Simulation summary

r2SCAN meta-GGA predicts that AlCo2Ni in P4/mmm, No. 123 has a magnetic moment of 0.00 μ_B/atom.

r2SCAN meta-GGA gives Pd2Rh2V in Cmcm, No. 63 a shear elastic modulus of 97 GPa and a Young's modulus E of 254 GPa.

r²SCAN+U predicts that CsFe(SO4)2 in P-3m1 has a magnetic moment of 0.00 μ_B/atom.

r2SCAN meta-GGA predicts that MgPd2Y in Fm-3m, No. 225 has a shear elastic modulus of 25 GPa and a Young's modulus E of 68 GPa.

r2SCAN meta-GGA predicts that CrMn2O6Rb in C2/m, No. 12 has a mass density of 4.73 g cm⁻³, a cohesive energy Ec of 4.91 eV per atom and a DOS at the Fermi level of 0.232 per eV per atom.

r²SCAN+rVV10 gives AgBa4BiTe2 in I4/mmm, No. 139 a formation energy from the elements of -1.36 eV per atom.

r²SCAN+D4 gives PBrCl2 in Pnma a mass density of 2.54 g cm⁻³ and a signed distance to the hull of all other phases (positive above) of 2 meV atom⁻¹.

r2SCAN meta-GGA predicts that AsB2NaO6 in C2/c, No. 15 has a mass density of 4.32 g cm⁻³, a signed distance to the hull of all other phases (positive above) of 151 meV atom⁻¹ and a cohesive energy Ec of 5.30 eV per atom.

r2SCAN meta-GGA gives Na2Rh3PtB4 in C222 a magnetic moment of 0.00 μ_B/atom.

r²SCAN+U predicts that CoLu2O6Rh in P21/c, No. 14 has a bulk modulus B0 of 223 GPa.

r2SCAN meta-GGA gives MgScSi in I4/mmm, No. 139 a shear elastic modulus of 59 GPa and a Young's modulus E of 141 GPa.

r²SCAN+D4 gives F9PaXe in P-1, No. 2 a magnetic moment of 0.00 μ_B/atom.

r²SCAN linear response, Monte Carlo predicts that ZrMnAs2 in I-42d has an AFM transition temperature T_N from linear-response Jij of 164 K.

r2SCAN meta-GGA gives Cl4CrMn in Fdd2, No. 43 a calculated minimum direct band gap of 1.12 eV.

r²SCAN+U+rVV10 predicts that Co2(PO4)F in C2/m has a formation energy from the elements of -2.04 eV per atom.

DFT (PBE) gives GeLaTe in Pnma, No. 62 an average volume per atom of 29.7 Å³/atom.

r²SCAN+rVV10 predicts that BrCrMnSe2 in Pnma, No. 62 has a formation energy from the elements of -0.91 eV per atom.

G0W0 with the Wannier-Mott model (from r²SCAN) predicts that Cu2SnBr6 in P-1 (remark: with the Wannier-Mott model standing in for that equation) has a calculated optical band gap (G0W0-BSE) of 0.38 eV.

HSE06 hybrid DFT gives CsHg4BrCl4 in C2/m a calculated VBM–CBM gap of 3.41 eV.

r2SCAN meta-GGA predicts that calcium superoxide (Ca(O2)2) in Cmmm, No. 65 has an average volume per atom of 13.7 Å³/atom.

derived from the RPA on formation and cohesion (on PBEsol's orbitals) gives δ′-NbN in P63/mmc a RPA formation energy per N atom of -2.38 eV.

HSE06+D3 gives Br6GeRb2 in Fm-3m, No. 225 a calculated VBM–CBM gap of 1.67 eV.

r²SCAN+rVV10 predicts that GeK2O6Te in R3, No. 146 has an average volume per atom of 14.0 Å³/atom.

r²SCAN+rVV10 predicts that Ba2Cl6Pb in P-62m, No. 189 has a magnetic moment of 0.00 μ_B/atom.